Ca2MnIrO6 (#14) by r2SCAN+U → local magnetic moment on Mn 3.35 Bohr magnetons, local magnetic moment on Ir -0.75 Bohr magnetons
Fe8Ga (#139) by r2SCAN → local magnetic moment on Ga -0.13 Bohr magnetons
RbHgPuS3 (Cmcm) by r2SCAN+rVV10 → local magnetic moment on Pu 4.77 Bohr magnetons
Pd3Pt (#65) by r2SCAN → local magnetic moment on Pt 0.42 Bohr magnetons
KSrMoF6 (#163) by r2SCAN+U → local magnetic moment on Mo 1.76 Bohr magnetons, local magnetic moment on F 0.03 Bohr magnetons
CaRu3O12 (#161) by r2SCAN → local magnetic moment on Ru 0.25 Bohr magnetons
Ba2YbAg5S6 (#12) by r2SCAN → local magnetic moment on Yb 0.61 Bohr magnetons
In2CrF8 (#12) by r2SCAN+U → local magnetic moment on Cr 3.09 Bohr magnetons